Calculated properties

## Al8RhTa2Ti (Pmm2, no. 25)
r2SCAN meta-GGA results
density: 6.549 g/cm³
mean distance to the closest neighbouring atom: 2.667 Å
a-axis lattice constant: 3.921 Å
b lattice parameter: 3.953 Å
lattice constant c: 11.92 Å
avg. NN distance at the Rh site (12 neighbors): 2.768 Å